HSE06 predicts that In2CdS4 (space group Fd-3m) has a calculated least direct gap of 2.39 eV. In experiments on In2CdS4 (Fd-3m), the smallest direct gap is 2.62 eV (300 K, absorption). PBEsol gives Dy2O3 (space group Ia-3) (remark: 4f levels left out) a calculated least direct gap of 3.95 eV. When it is measured, the band gap is 5.0 eV.